According to DD-PBE0, Mg2C3 (Pnnm) has a calculated bandgap energy of 2.80 eV.
According to DFT (LDA), Mg2YNbO6 (R3) has a calculated bandgap energy of 3.76 eV.
At the TASK level, BaPbLu4O8 (Amm2) shows a calculated bandgap energy of 4.19 eV.
At the M05-2X level, Mg3Zn2Se5 (I-4m2) shows a calculated bandgap energy of 5.23 eV.